Simulation summary

| crystal | space group | case | theory | remark | solution energy without ZPE correction [eV] | zero-point-corrected dissolution energy (zero-point term from r²SCAN) [eV] |
|---|---|---|---|---|---|---|
| PtAl2 intermetallic | Fm-3m, #225 | F_i defect, energetically preferred site, F with 2 Al and 1 Pt neighbors, HF as the F source, H2 released | r2SCAN+rVV10 on rescaled r2SCAN geometries | not checked against measurements; a lower, broken-up form of the interstitial isn't counted | 0.98 | 0.92 |